Relaxed structures from a DFT study of interstitial Si at the Si core of the basal 90° Shockley partial in SiC (P63mc)

They can include metastable forms and reference structures, such as a clean host or a free molecule. Learned potentials proposed many of the starting structures, and made any amorphous part.

The defect in the dipole's cell (C448Si449, charge -1, net moment 1 μB), relaxed in r2SCAN:
897
Lattice="19.5304 -20.1947 -1.4829 17.7455 20.1947 1.5496 0 0 12.3107" pbc="T T T"
C 7.018 -2.983 -0.083
Si 5.341 -2.256 -0.096
C 19.116 -17.97 -0.002
Si 20.91 -17.346 -0.014
C 20.99 -15.452 0.004
C 15.698 -15.422 0.021
Si 17.468 -14.802 0.016
Si 22.78 -14.828 0.005
C 17.503 -12.908 0.026
C 22.817 -12.924 0.026
Si 15.738 -12.277 0.029
Si 21.043 -12.288 0.026
Si 26.39 -12.317 0.045
C 10.428 -10.418 0.026
C 15.736 -10.397 0.038
C 21.051 -10.393 0.039
C 26.399 -10.401 0.049
Si 13.962 -9.782 0.037
Si 19.271 -9.762 0.04
Si 24.619 -9.749 0.043
C 8.648 -7.954 0.004
C 13.939 -7.903 0.05
C 24.613 -7.832 0.048
Si 10.42 -7.36 0.036
Si 26.399 -7.177 0.05
Si 6.939 -4.856 -0.032
C 33.782 -2.817 0.05
C 32.244 -0.259 0.038
C 25.804 -0.224 0.038
C 19.245 -7.866 0.052
C 29.983 -7.848 0.067
Si 15.693 -7.261 0.055
Si 21.017 -7.232 0.052
C 10.412 -5.511 0.059
C 15.639 -5.378 0.073
C 20.957 -5.342 0.061
C 26.38 -5.254 0.051
C 31.829 -5.331 0.057
Si 12.137 -4.822 0.078
Si 17.386 -4.729 0.07
Si 22.725 -4.693 0.059
Si 28.188 -4.588 0.078
C 12.082 -2.937 0.121
C 17.266 -2.837 0.084
C 22.58 -2.801 0.075
Si 15.473 -2.221 0.103
Si 20.766 -2.187 0.075
Si 32.026 -2.151 0.07
Si 26.202 -2.072 0.058
C 15.244 -0.336 0.128
C 20.544 -0.304 0.075
Si 18.75 0.322 0.087
C 28.179 -2.636 0.165
Si 10.32 -2.411 0.151
Si 13.421 0.276 0.183
C 9.896 -0.578 0.448
Si 28.864 0.56 0.405
C 8.311 -0.561 1.102
Si 7.893 -2.394 1.442
C 2.944 -0.32 1.432
Si 4.767 0.291 1.377
C 4.945 2.182 1.44
Si 6.781 2.766 1.442
Si 18.261 -17.331 1.544
C 23.662 -15.472 1.539
Si 20.117 -14.812 1.548
Si 7.768 -7.354 1.537
C 7.782 -5.497 1.521
C 4.449 -2.878 1.455
Si 2.727 -2.216 1.465
Si 36.705 0.332 1.54
Si 26.683 0.529 1.548
C 6.823 4.674 1.496
Si 10.434 10.427 1.55
C 15.806 12.306 1.539
C 21.103 12.281 1.536
Si 17.59 12.929 1.535
Si 22.874 12.884 1.535
Si 12.25 12.964 1.544
C 17.655 14.821 1.52
C 22.913 14.761 1.515
Si 19.444 15.45 1.511
Si 14.115 15.481 1.533
C 19.57 17.347 1.485
Si 17.828 17.994 1.497
C 18.339 -15.439 1.552
Si 14.84 -14.773 1.561
C 14.862 -12.89 1.567
C 20.155 -12.913 1.563
C 25.49 -12.947 1.577
Si 13.093 -12.271 1.567
Si 18.385 -12.283 1.566
Si 23.714 -12.295 1.569
C 13.088 -10.405 1.574
C 18.388 -10.395 1.577
C 23.726 -10.39 1.579
Si 11.313 -9.809 1.568
Si 16.612 -9.766 1.58
Si 21.942 -9.754 1.579
Si 27.293 -9.747 1.59
C 11.301 -7.947 1.576
C 16.584 -7.877 1.592
C 21.925 -7.851 1.588
C 27.299 -7.819 1.591
Si 13.052 -7.301 1.59
Si 18.348 -7.244 1.593
Si 23.705 -7.207 1.589
Si 29.089 -7.178 1.6
C 13.016 -5.427 1.613
C 18.287 -5.358 1.606
C 23.66 -5.31 1.594
C 29.108 -5.252 1.605
Si 9.543 -4.921 1.599
Si 14.748 -4.755 1.616
Si 20.045 -4.715 1.602
Si 30.942 -4.667 1.595
Si 25.444 -4.641 1.594
C 14.644 -2.862 1.641
C 19.913 -2.824 1.612
C 31.034 -2.769 1.596
C 25.34 -2.748 1.596
Si 18.111 -2.203 1.623
Si 23.475 -2.152 1.599
Si 34.707 -2.187 1.575
C 17.901 -0.318 1.63
C 23.2 -0.277 1.592
C 34.913 -0.292 1.553
Si 21.406 0.337 1.603
Si 31.476 0.379 1.625
C 10.508 2.082 1.644
C 15.929 2.2 1.628
C 21.24 2.23 1.594
C 31.607 2.276 1.581
C 26.434 2.39 1.58
Si 12.3 2.767 1.637
Si 17.692 2.836 1.609
Si 22.986 2.872 1.585
Si 33.372 2.882 1.57
Si 28.163 3.04 1.597
C 12.235 4.669 1.596
C 17.609 4.725 1.588
C 22.917 4.759 1.575
C 28.178 4.885 1.579
Si 8.628 5.285 1.559
Si 14.019 5.328 1.59
Si 19.375 5.364 1.58
Si 24.666 5.42 1.57
Si 29.95 5.453 1.577
C 8.637 7.215 1.554
C 13.993 7.235 1.571
C 19.337 7.257 1.567
C 24.642 7.296 1.566
C 29.956 7.323 1.578
Si 12.206 7.859 1.566
Si 17.558 7.877 1.567
Si 22.87 7.89 1.565
Si 28.178 7.916 1.572
C 12.211 9.769 1.553
C 17.552 9.768 1.554
C 22.858 9.764 1.556
Si 15.779 10.404 1.552
Si 21.091 10.394 1.551
Si 26.398 10.377 1.563
C 9.559 -3.091 1.662
Si 12.863 -2.263 1.669
Si 29.235 -2.046 1.668
C 12.571 -0.38 1.75
Si 16.095 0.307 1.656
C 29.745 -0.212 1.77
Si 10.703 0.183 1.885
Si 7.495 0.205 2.751
C 5.626 -0.362 2.887
Si 6.938 -4.856 3.046
C 7.017 -2.982 2.995
Si 5.34 -2.256 2.982
Si 2.089 0.32 2.983
C 7.688 2.103 2.971
C 2.252 2.213 3.002
Si 4.063 2.825 2.989
Si 5.933 5.331 3.037
Si 22.077 15.42 3.046
C 16.927 17.358 3.045
C 19.124 -17.969 3.079
Si 20.914 -17.345 3.066
C 20.992 -15.45 3.083
C 15.701 -15.42 3.097
Si 17.471 -14.8 3.093
Si 22.782 -14.827 3.083
C 17.504 -12.906 3.104
C 22.818 -12.921 3.103
Si 15.739 -12.275 3.107
Si 21.044 -12.286 3.104
Si 26.39 -12.315 3.123
C 10.428 -10.412 3.105
C 15.736 -10.396 3.117
C 21.052 -10.391 3.116
C 26.4 -10.397 3.126
Si 13.962 -9.78 3.116
Si 19.272 -9.76 3.118
Si 24.62 -9.745 3.121
C 8.647 -7.953 3.082
C 13.938 -7.902 3.128
C 19.247 -7.864 3.129
C 24.617 -7.829 3.127
C 29.982 -7.836 3.137
Si 10.42 -7.361 3.115
Si 15.693 -7.261 3.133
Si 21.02 -7.23 3.129
Si 26.403 -7.172 3.13
C 10.412 -5.511 3.137
C 20.962 -5.34 3.137
C 26.387 -5.253 3.133
C 31.832 -5.327 3.13
Si 17.384 -4.73 3.147
Si 22.733 -4.689 3.134
Si 28.192 -4.572 3.139
C 22.607 -2.799 3.136
C 33.777 -2.822 3.114
C 28.185 -2.605 3.149
Si 20.78 -2.187 3.144
Si 26.218 -2.058 3.131
Si 32.013 -2.15 3.124
C 20.56 -0.304 3.144
C 32.34 -0.27 3.124
C 25.843 -0.221 3.117
Si 34.096 0.346 3.106
Si 24.054 0.359 3.126
C 18.595 2.214 3.147
C 34.231 2.241 3.103
C 23.861 2.256 3.122
C 29.029 2.428 3.122
Si 9.545 2.69 3.136
Si 20.349 2.85 3.132
Si 25.573 2.955 3.117
Si 30.779 2.95 3.115
C 9.528 4.623 3.115
C 14.932 4.708 3.133
C 20.27 4.737 3.119
C 25.543 4.829 3.11
C 30.824 4.828 3.113
Si 11.32 5.294 3.126
Si 16.706 5.351 3.124
Si 22.028 5.379 3.112
Si 27.294 5.477 3.11
C 11.311 7.216 3.107
C 16.671 7.25 3.108
C 21.993 7.267 3.104
C 27.29 7.336 3.111
Si 9.531 7.861 3.094
Si 14.886 7.869 3.107
Si 20.219 7.881 3.103
Si 25.517 7.913 3.104
C 9.538 9.781 3.086
C 14.886 9.767 3.093
C 20.209 9.766 3.092
C 25.509 9.774 3.101
Si 13.109 10.41 3.091
Si 18.441 10.401 3.09
Si 23.738 10.385 3.093
C 13.137 12.319 3.082
C 18.463 12.296 3.076
C 23.74 12.258 3.079
Si 14.928 12.939 3.078
Si 20.238 12.916 3.072
C 14.993 14.832 3.068
C 20.297 14.805 3.053
Si 16.793 15.462 3.06
C 15.638 -5.378 3.151
Si 12.137 -4.822 3.156
C 12.081 -2.937 3.199
C 17.262 -2.838 3.16
Si 10.32 -2.411 3.229
Si 15.471 -2.221 3.18
C 15.242 -0.336 3.205
Si 18.758 0.321 3.16
Si 28.853 0.554 3.208
C 13.239 2.168 3.186
Si 15.013 2.816 3.164
Si 13.42 0.276 3.26
C 9.896 -0.577 3.526
C 8.311 -0.561 4.18
C 4.448 -2.878 4.534
Si 7.893 -2.394 4.52
Si 2.727 -2.215 4.545
C 2.942 -0.319 4.513
Si 4.766 0.291 4.457
C 4.944 2.182 4.519
Si 6.781 2.766 4.52
Si 18.261 -17.331 4.621
C 23.662 -15.472 4.617
C 18.339 -15.439 4.63
Si 14.838 -14.774 4.635
Si 20.117 -14.812 4.625
C 14.86 -12.891 4.643
C 20.155 -12.913 4.64
Si 13.092 -12.272 4.645
Si 18.385 -12.283 4.644
Si 23.714 -12.294 4.646
Si 11.312 -9.809 4.648
Si 7.767 -7.354 4.615
C 7.781 -5.498 4.599
Si 34.712 -2.188 4.643
Si 29.243 -2.033 4.635
C 34.937 -0.294 4.642
C 29.762 -0.2 4.627
Si 36.718 0.333 4.625
Si 31.494 0.382 4.643
C 31.613 2.281 4.647
Si 33.379 2.885 4.642
Si 28.162 3.048 4.637
C 6.823 4.674 4.574
C 22.914 4.762 4.65
C 28.176 4.896 4.645
Si 8.628 5.285 4.637
Si 24.658 5.434 4.642
Si 29.949 5.458 4.647
C 8.637 7.215 4.631
C 13.992 7.236 4.649
C 19.338 7.257 4.644
C 24.638 7.306 4.642
Si 12.205 7.86 4.644
Si 17.559 7.877 4.644
Si 22.867 7.894 4.641
C 12.21 9.771 4.63
C 17.553 9.768 4.632
C 22.855 9.767 4.633
Si 10.433 10.432 4.624
Si 15.78 10.403 4.63
Si 21.09 10.395 4.629
Si 26.396 10.378 4.641
C 15.808 12.303 4.618
C 21.102 12.282 4.614
Si 17.591 12.927 4.613
Si 22.873 12.885 4.613
Si 12.251 12.968 4.619
C 17.658 14.819 4.599
C 22.913 14.762 4.593
Si 19.446 15.449 4.589
Si 14.119 15.479 4.606
C 19.577 17.346 4.563
Si 17.837 17.993 4.575
C 18.031 19.891 4.559
C 25.49 -12.947 4.654
C 13.088 -10.405 4.653
C 18.388 -10.394 4.655
C 23.726 -10.389 4.656
Si 16.612 -9.766 4.658
Si 21.942 -9.754 4.657
Si 27.293 -9.746 4.668
C 11.3 -7.947 4.655
C 16.584 -7.877 4.67
C 21.926 -7.85 4.666
C 27.3 -7.818 4.669
Si 13.052 -7.301 4.669
Si 18.348 -7.244 4.67
Si 23.707 -7.205 4.667
Si 29.089 -7.174 4.672
C 13.016 -5.427 4.691
C 18.286 -5.358 4.682
C 23.663 -5.307 4.672
C 29.109 -5.245 4.67
Si 9.543 -4.921 4.677
Si 14.747 -4.755 4.694
Si 20.044 -4.714 4.677
Si 30.944 -4.663 4.666
Si 25.447 -4.634 4.672
C 9.559 -3.091 4.74
C 14.644 -2.862 4.719
C 19.912 -2.823 4.678
C 31.041 -2.765 4.658
C 25.345 -2.739 4.67
Si 12.863 -2.263 4.747
Si 18.11 -2.203 4.694
Si 23.478 -2.15 4.67
C 17.902 -0.318 4.701
C 23.203 -0.276 4.666
Si 16.095 0.307 4.73
Si 21.408 0.338 4.676
Si 26.722 0.531 4.667
C 10.508 2.082 4.721
C 15.929 2.2 4.704
C 21.236 2.23 4.67
C 26.435 2.396 4.653
Si 12.3 2.767 4.714
Si 17.693 2.836 4.684
Si 22.978 2.873 4.656
C 12.235 4.669 4.673
C 17.61 4.725 4.665
Si 14.019 5.329 4.668
Si 19.376 5.364 4.656
C 29.955 7.328 4.654
Si 28.178 7.925 4.65
C 12.571 -0.38 4.828
Si 10.703 0.183 4.963
Si 7.495 0.205 5.829
C 5.626 -0.362 5.965
Si 28.857 0.567 6.01
C 7.688 2.103 6.049
Si 20.909 -17.346 6.145
Si 6.938 -4.856 6.124
C 7.017 -2.982 6.073
C 28.2 -2.601 6.143
Si 5.341 -2.256 6.06
Si 2.086 0.32 6.066
C 2.251 2.212 6.083
Si 4.062 2.825 6.068
Si 5.933 5.331 6.115
C 14.994 14.831 6.144
C 20.297 14.805 6.133
Si 22.077 15.42 6.125
Si 16.795 15.461 6.136
C 16.931 17.356 6.118
C 19.113 -17.97 6.16
C 20.989 -15.452 6.161
C 15.698 -15.419 6.172
Si 17.468 -14.8 6.171
Si 22.78 -14.828 6.16
C 17.502 -12.907 6.181
C 22.817 -12.923 6.18
Si 15.737 -12.279 6.185
Si 21.043 -12.287 6.181
Si 26.39 -12.316 6.199
C 10.428 -10.418 6.185
C 15.736 -10.398 6.195
C 21.051 -10.393 6.192
C 26.399 -10.4 6.202
Si 13.962 -9.783 6.195
Si 19.271 -9.761 6.196
Si 24.62 -9.747 6.198
C 8.648 -7.955 6.16
C 13.939 -7.903 6.206
C 19.245 -7.866 6.207
C 24.616 -7.829 6.205
C 29.985 -7.847 6.204
Si 10.42 -7.361 6.193
Si 15.693 -7.261 6.211
Si 21.017 -7.232 6.206
Si 26.402 -7.172 6.209
C 10.412 -5.511 6.215
C 15.639 -5.378 6.228
C 20.957 -5.342 6.213
C 31.831 -5.328 6.203
C 26.387 -5.246 6.212
Si 12.137 -4.822 6.234
Si 17.385 -4.729 6.224
Si 22.725 -4.691 6.208
Si 28.197 -4.57 6.203
C 17.266 -2.837 6.236
C 22.578 -2.8 6.194
C 33.791 -2.822 6.179
Si 20.765 -2.186 6.211
Si 26.208 -2.053 6.208
Si 32.041 -2.149 6.175
C 20.546 -0.303 6.212
C 32.324 -0.264 6.18
C 25.811 -0.208 6.201
Si 18.751 0.322 6.232
Si 34.087 0.349 6.177
Si 24.022 0.371 6.204
C 18.592 2.215 6.223
C 34.231 2.242 6.178
C 23.847 2.266 6.197
C 29.009 2.429 6.162
Si 9.545 2.69 6.214
Si 15.014 2.816 6.241
Si 20.345 2.852 6.207
Si 25.551 2.981 6.172
Si 30.772 2.951 6.176
C 9.528 4.623 6.193
C 14.932 4.708 6.211
C 20.269 4.739 6.196
C 25.535 4.846 6.178
C 30.818 4.826 6.184
Si 11.32 5.294 6.204
Si 16.707 5.351 6.202
Si 22.026 5.383 6.187
Si 27.291 5.482 6.178
C 11.311 7.216 6.184
C 16.671 7.249 6.186
C 21.993 7.269 6.181
C 27.29 7.34 6.187
Si 9.531 7.861 6.17
Si 14.886 7.869 6.185
Si 20.219 7.882 6.181
Si 25.515 7.913 6.183
C 9.538 9.781 6.16
C 14.886 9.767 6.171
C 20.208 9.766 6.17
C 25.509 9.774 6.179
Si 13.109 10.41 6.167
Si 18.44 10.401 6.168
Si 23.737 10.385 6.171
C 13.137 12.319 6.157
C 18.462 12.296 6.155
C 23.74 12.258 6.157
Si 14.929 12.938 6.155
Si 20.238 12.916 6.151
C 12.082 -2.937 6.277
Si 10.32 -2.411 6.307
Si 15.473 -2.221 6.257
C 15.244 -0.336 6.281
Si 13.421 0.276 6.337
C 13.24 2.168 6.264
C 9.896 -0.578 6.603
C 8.311 -0.561 7.258
Si 29.369 -1.968 7.532
C 29.73 -0.143 7.522
Si 4.767 0.291 7.535
C 4.447 -2.878 7.612
Si 7.894 -2.394 7.598
Si 2.725 -2.216 7.623
C 2.944 -0.32 7.592
C 4.945 2.182 7.597
Si 6.781 2.766 7.598
C 19.572 17.346 7.643
C 18.027 19.891 7.648
Si 18.247 -17.335 7.7
C 23.661 -15.473 7.695
C 18.332 -15.443 7.707
Si 14.829 -14.783 7.713
Si 20.113 -14.814 7.703
C 14.856 -12.898 7.721
C 20.153 -12.915 7.717
C 25.49 -12.948 7.732
Si 13.089 -12.279 7.724
Si 18.384 -12.284 7.722
Si 23.713 -12.298 7.722
C 13.087 -10.41 7.731
C 18.388 -10.396 7.733
C 23.723 -10.395 7.732
Si 11.312 -9.812 7.725
Si 16.612 -9.767 7.735
Si 21.94 -9.757 7.734
Si 27.292 -9.753 7.743
C 11.301 -7.949 7.732
C 16.584 -7.878 7.748
C 21.921 -7.855 7.743
C 27.297 -7.829 7.745
Si 7.768 -7.355 7.693
Si 13.052 -7.302 7.746
Si 18.347 -7.245 7.748
Si 23.699 -7.213 7.744
Si 29.092 -7.198 7.737
C 7.782 -5.498 7.677
C 23.649 -5.316 7.748
C 29.115 -5.286 7.725
Si 30.94 -4.667 7.737
Si 25.427 -4.645 7.748
C 31.084 -2.766 7.701
C 25.255 -2.747 7.71
Si 34.691 -2.185 7.726
Si 23.42 -2.149 7.726
C 23.156 -0.27 7.737
C 34.895 -0.29 7.732
Si 21.378 0.341 7.749
Si 36.696 0.333 7.71
Si 31.467 0.412 7.683
Si 26.527 0.578 7.746
C 21.228 2.234 7.747
C 31.61 2.29 7.71
C 26.385 2.441 7.714
Si 22.967 2.888 7.733
Si 33.375 2.889 7.715
Si 28.137 3.053 7.683
C 6.823 4.674 7.652
C 17.61 4.725 7.743
C 22.912 4.77 7.728
C 28.169 4.892 7.712
Si 8.628 5.285 7.715
Si 14.02 5.328 7.746
Si 19.376 5.364 7.734
Si 24.661 5.428 7.726
Si 29.945 5.451 7.722
C 8.637 7.215 7.709
C 13.993 7.235 7.726
C 19.338 7.257 7.722
C 24.641 7.301 7.725
C 29.954 7.321 7.731
Si 12.206 7.859 7.721
Si 17.559 7.877 7.722
Si 22.868 7.892 7.72
Si 28.177 7.916 7.731
C 12.212 9.769 7.707
C 17.553 9.768 7.71
C 22.857 9.765 7.711
Si 10.435 10.427 7.697
Si 15.779 10.404 7.708
Si 21.09 10.394 7.707
Si 26.397 10.376 7.719
C 15.806 12.305 7.697
C 21.103 12.281 7.692
Si 17.59 12.929 7.692
Si 22.874 12.884 7.692
Si 12.251 12.967 7.693
C 17.656 14.821 7.678
C 22.913 14.761 7.671
Si 19.445 15.45 7.668
Si 14.119 15.479 7.68
Si 17.83 17.994 7.655
C 13.016 -5.427 7.768
C 18.286 -5.357 7.76
Si 9.543 -4.921 7.755
Si 14.748 -4.755 7.772
Si 20.044 -4.714 7.755
C 9.559 -3.091 7.818
C 14.646 -2.862 7.796
C 19.915 -2.821 7.758
Si 12.864 -2.263 7.824
Si 18.112 -2.202 7.773
C 17.902 -0.316 7.78
Si 16.095 0.307 7.809
C 10.508 2.082 7.799
C 15.929 2.2 7.782
Si 12.301 2.767 7.792
Si 17.692 2.836 7.763
C 12.236 4.669 7.751
C 12.572 -0.38 7.905
Si 10.704 0.183 8.041
Si 28.621 0.603 8.732
Si 7.496 0.205 8.907
C 5.628 -0.362 9.043
Si 5.341 -2.256 9.137
Si 2.084 0.32 9.142
C 7.688 2.103 9.126
Si 4.061 2.825 9.145
C 19.11 -17.971 9.234
Si 20.906 -17.347 9.221
C 20.988 -15.453 9.238
Si 17.462 -14.804 9.248
Si 22.779 -14.829 9.238
C 8.649 -7.956 9.237
Si 6.939 -4.856 9.202
C 7.017 -2.983 9.15
C 2.249 2.212 9.16
C 28.99 2.386 9.194
Si 30.754 2.927 9.24
Si 5.933 5.331 9.192
Si 9.532 7.861 9.248
C 9.539 9.781 9.238
C 14.885 9.768 9.249
C 20.208 9.766 9.248
Si 13.108 10.412 9.245
Si 18.44 10.401 9.246
Si 23.739 10.381 9.249
C 13.133 12.323 9.236
C 18.462 12.297 9.233
C 23.741 12.256 9.234
Si 14.926 12.942 9.234
Si 20.238 12.916 9.228
C 14.987 14.838 9.225
C 20.297 14.805 9.21
Si 22.077 15.419 9.203
Si 16.789 15.464 9.215
C 16.916 17.362 9.2
C 15.689 -15.425 9.252
C 17.5 -12.91 9.258
C 22.817 -12.924 9.258
Si 15.735 -12.281 9.262
Si 21.043 -12.289 9.259
Si 26.39 -12.318 9.277
C 10.429 -10.421 9.261
C 15.736 -10.4 9.271
C 21.051 -10.394 9.271
C 26.398 -10.403 9.28
Si 13.962 -9.783 9.271
Si 19.271 -9.762 9.273
Si 24.613 -9.758 9.276
C 13.939 -7.903 9.283
C 19.245 -7.866 9.284
C 24.6 -7.851 9.282
C 29.979 -7.839 9.291
Si 10.42 -7.361 9.27
Si 15.693 -7.261 9.289
Si 21.016 -7.233 9.284
Si 26.38 -7.206 9.284
C 10.412 -5.512 9.292
C 15.639 -5.378 9.306
C 20.955 -5.342 9.292
C 26.346 -5.307 9.286
C 31.822 -5.319 9.284
Si 12.137 -4.822 9.311
Si 17.386 -4.729 9.303
Si 22.723 -4.693 9.288
Si 28.177 -4.742 9.287
C 17.266 -2.836 9.315
C 22.588 -2.798 9.289
C 33.752 -2.805 9.269
Si 28.132 -2.443 9.305
Si 15.474 -2.221 9.335
Si 20.767 -2.184 9.298
Si 31.978 -2.142 9.278
Si 25.929 -1.981 9.271
C 20.542 -0.3 9.299
C 32.192 -0.249 9.282
C 25.672 -0.142 9.272
Si 18.748 0.323 9.315
Si 34.021 0.35 9.269
Si 23.935 0.411 9.285
C 13.24 2.168 9.341
C 18.591 2.216 9.303
C 34.205 2.24 9.259
C 23.824 2.291 9.28
Si 9.545 2.69 9.291
Si 15.014 2.816 9.319
Si 20.344 2.853 9.289
Si 25.552 2.965 9.274
C 9.529 4.623 9.271
C 14.933 4.707 9.289
C 20.268 4.739 9.275
C 25.538 4.83 9.273
C 30.808 4.807 9.259
Si 11.32 5.294 9.282
Si 16.707 5.351 9.28
Si 22.026 5.383 9.27
Si 27.3 5.451 9.27
C 11.312 7.215 9.262
C 16.671 7.25 9.264
C 21.993 7.269 9.261
C 27.295 7.318 9.271
Si 14.886 7.869 9.263
Si 20.219 7.882 9.259
Si 25.52 7.905 9.264
C 25.512 9.768 9.258
C 12.082 -2.937 9.354
Si 10.32 -2.411 9.384
C 15.245 -0.335 9.36
Si 13.422 0.276 9.415
C 9.897 -0.578 9.681
C 8.312 -0.561 10.335
C 28.294 -0.07 10.372
Si 4.767 0.291 10.611
C 4.447 -2.878 10.689
Si 7.894 -2.394 10.675
Si 2.725 -2.216 10.699
C 2.944 -0.32 10.667
C 4.945 2.182 10.674
Si 6.782 2.766 10.675
C 6.823 4.674 10.729
C 22.914 14.76 10.749
Si 19.444 15.45 10.745
C 19.569 17.347 10.72
Si 17.827 17.995 10.732
C 18.023 19.89 10.722
Si 18.248 -17.334 10.775
C 23.661 -15.473 10.772
C 18.333 -15.442 10.784
Si 14.833 -14.78 10.795
Si 20.113 -14.814 10.78
C 14.858 -12.896 10.8
C 20.153 -12.915 10.795
C 25.49 -12.948 10.81
Si 13.09 -12.279 10.799
Si 18.384 -12.285 10.799
Si 23.713 -12.298 10.802
C 13.088 -10.41 10.806
C 18.388 -10.396 10.81
C 23.723 -10.395 10.814
Si 11.313 -9.811 10.802
Si 16.612 -9.767 10.812
Si 21.94 -9.757 10.812
Si 27.291 -9.754 10.824
C 11.301 -7.949 10.809
C 16.585 -7.878 10.825
C 21.92 -7.855 10.822
C 27.296 -7.831 10.825
Si 7.768 -7.355 10.77
Si 13.052 -7.301 10.823
Si 18.347 -7.245 10.826
Si 23.699 -7.214 10.821
Si 29.091 -7.199 10.842
C 7.782 -5.498 10.754
C 13.016 -5.427 10.846
C 18.286 -5.357 10.838
C 23.649 -5.316 10.827
Si 9.543 -4.921 10.832
Si 14.748 -4.755 10.849
Si 20.044 -4.714 10.834
Si 30.94 -4.676 10.832
Si 25.427 -4.647 10.822
C 19.915 -2.821 10.842
Si 23.42 -2.152 10.849
Si 34.687 -2.185 10.805
C 23.153 -0.273 10.834
C 34.887 -0.291 10.794
Si 21.376 0.34 10.843
Si 36.691 0.332 10.778
Si 31.346 0.412 10.84
Si 26.558 0.464 10.79
C 21.228 2.233 10.831
C 26.43 2.342 10.802
C 31.567 2.289 10.803
Si 17.692 2.836 10.842
Si 22.967 2.887 10.825
Si 28.173 2.943 10.796
Si 33.351 2.881 10.798
C 12.236 4.669 10.828
C 17.609 4.725 10.821
C 22.911 4.769 10.813
C 28.182 4.821 10.801
Si 8.628 5.285 10.792
Si 14.019 5.329 10.823
Si 19.375 5.364 10.814
Si 24.661 5.426 10.809
Si 29.944 5.43 10.805
C 8.637 7.215 10.786
C 13.993 7.236 10.804
C 19.338 7.257 10.801
C 24.64 7.298 10.803
C 29.952 7.307 10.81
Si 12.206 7.86 10.799
Si 17.558 7.877 10.8
Si 22.868 7.891 10.799
Si 28.18 7.913 10.807
C 12.21 9.771 10.785
C 17.552 9.769 10.787
C 22.857 9.764 10.789
Si 10.433 10.43 10.778
Si 15.779 10.405 10.786
Si 21.091 10.394 10.785
Si 26.398 10.374 10.797
C 15.805 12.306 10.774
C 21.103 12.281 10.77
Si 17.589 12.93 10.769
Si 22.875 12.883 10.769
Si 12.246 12.97 10.773
C 17.654 14.822 10.755
Si 14.107 15.489 10.761
C 29.11 -5.286 10.854
C 9.56 -3.091 10.895
C 14.646 -2.862 10.874
C 31.088 -2.779 10.863
C 25.26 -2.745 10.852
Si 12.864 -2.263 10.902
Si 18.112 -2.202 10.854
C 17.901 -0.317 10.862
Si 16.095 0.307 10.888
C 10.508 2.082 10.877
C 15.929 2.2 10.861
Si 12.301 2.767 10.87
C 12.572 -0.38 10.983
Si 29.354 -2.033 11.109
Si 10.704 0.183 11.119
C 29.554 -0.187 11.177
Si 7.496 0.205 11.984
C 5.627 -0.362 12.119
Si 2.085 0.32 12.215
C 7.688 2.103 12.204
C 2.25 2.212 12.235
Si 4.061 2.825 12.221
Si 34.041 0.348 12.334
C 34.209 2.24 12.333
Si 25.578 2.947 12.347
C 9.529 4.623 12.348
C 25.546 4.818 12.34
C 30.814 4.816 12.35
Si 5.933 5.331 12.27
Si 27.305 5.447 12.338
C 11.312 7.215 12.34
C 16.67 7.25 12.341
C 21.992 7.268 12.34
C 27.296 7.315 12.341
Si 9.532 7.861 12.326
Si 14.885 7.87 12.34
Si 20.219 7.882 12.338
Si 25.521 7.904 12.339
C 9.539 9.781 12.318
C 14.885 9.768 12.326
C 20.208 9.766 12.326
C 25.513 9.768 12.335
Si 13.108 10.412 12.323
Si 18.44 10.401 12.323
Si 23.74 10.381 12.326
C 13.132 12.323 12.313
C 18.462 12.297 12.309
C 23.742 12.255 12.312
Si 14.925 12.943 12.31
Si 20.238 12.915 12.305
C 14.986 14.84 12.3
C 20.297 14.805 12.287
Si 22.077 15.419 12.279
Si 16.788 15.464 12.292
C 16.913 17.362 12.275
Si 24.019 0.366 12.359
C 13.24 2.168 12.419
C 18.592 2.215 12.383
C 23.859 2.261 12.352
C 29.005 2.395 12.385
Si 9.545 2.69 12.369
Si 15.013 2.816 12.397
Si 20.345 2.852 12.37
Si 30.764 2.941 12.359
C 14.932 4.707 12.366
C 20.268 4.739 12.355
Si 11.32 5.293 12.359
Si 16.706 5.351 12.358
Si 22.026 5.382 12.35
C 18.024 19.89 13.79
